Calculated properties

1. bare Pd(111), surface Pd atom (bonded to 9 Pd, and to In of the adsorbate; level with the adsorbate-free surface's top heavy atom; one of 3 alike) beside reacted InMe3 (split into CH3In (on Pd) and 2 × CH3 (on Pd)), coverage 0.95 per nm²: PBEsol ΔSCF on r2SCAN+rVV10 geometries (remark: its lab check passed, but had no case like this; other products may be lower) Pd 3d5/2 BE (vs. E$_F$, one-point calibration to experiment) 335.21 eV, ΔE$_B$(Pd 3d5/2) relative to the substrate line 0.12 eV